Calculated properties

bare Co(0001) vs. methylated a-SiO2 as a SiOCH model (2.8 nm⁻² Si-CH3, 1.4 nm⁻² OH), initial uptake of bis(ethylcyclopentadienyl)ruthenium with no inhibitor, 10 Pa precursor partial pressure / transition-state theory on r²SCAN+rVV10 (no better than guessing on published processes) (remark: this method missed its lab check on sticking probabilities; first steps on ideal surfaces, not a film's selectivity; one patch of a glass that a learned potential made; the slab may have a lower form; this approach missed its lab check on selectivity; uptake on Co(0001) may be too high; uptake on SiOCH may be too high) / decadic logarithm of the uptake rate ratio r(Co(0001))/r(SiOCH) at 250 °C: 18.6 / decadic logarithm of the uptake rate ratio r(Co(0001))/r(SiOCH) at 350 °C: 15.3